Simulation summary

The (001) surface of Pd2AsSe (space group P21/c) (11.4 Å film) was studied in TM, where its work function Φ equals 4.95 eV.

the orthorhombic LaFe2C2(010) surface (space group Fddd) (8.5 Å thick) was studied in OFR2, where its work function Φ equals 3.15 eV.